When an extra Ag atom in amorphous In2O3 (charge +1, mean over cells) is calculated with r2SCAN (remark: a learned potential made the glass), the Bader atomic charge of Ag at the migration starting point is 0.56 e, the total spin magnetic moment at the initial NEB endpoint is 0.0 Bohr magnetons, the nearest-neighbor distance of Ag in the initial state of migration is 2.24 angstrom and the E_strain of the glass (initial state of migration) is 0.76 eV. When a surface Ag atom (bonded to 9 Ag, and to Ti of the adsorbate; 0.1 Å below the adsorbate-free surface's top heavy atom) beside the adsorbed product of the step TiCl4 → TiCl3* + Cl* on uncovered (111) face of silver (surface coverage 0.87 nm⁻²) is calculated with r2SCAN on r2SCAN+rVV10 geometries (remark: the product may have lower forms), the Q_Bader of Ag (ground state) is -0.23 e and the Bader charge of Ag with the core hole (hole charge included) is 0.15 e.